Formula  Symmetry  Case  Functional  Relative energy E_rel (reference: R3 ordering) [meV/atom]
PdNiCa2O6  R-3  R-3 order with 0% unlike pairs  r2SCAN  7.465